2H-MoS2 in P6_3/mmc, silicon substituting for molybdenum (Si_Mo) | HSE | shortest Si–S separation, defect charge 0 2.20 angstrom | magnitude of the Si displacement from its lattice site for defect charge 0 0.51 angstrom | shortest Si–S separation, defect charge -1 2.29 angstrom | magnitude of the Si displacement from its lattice site for defect charge -1 0.02 angstrom | shortest Si–S separation, defect charge -2 2.30 angstrom | magnitude of the Si displacement from its lattice site for defect charge -2 0.01 angstrom